DFT results

Ag₂HgSiS₄ (I4̄2m) by HSE06 + spin-orbit coupling => intrinsic Seebeck coefficient along the a axis at 900 K -541 μV K⁻¹, undoped c-axis Seebeck coefficient at 900 K -801 μV K⁻¹